Simulation summary

1. GaHg2AgTe4 [I-42m, #121], +2.4% biaxial (001) strain at constant perpendicular cell length: PET-OMAD-S+D3(BJ) (machine-learned potential) lowest zone-center optical phonon frequency (negative if imaginary) 23.63 cm^-1
2. BaCaOSe [P63mc]: r2SCAN E_form -2.54 eV per atom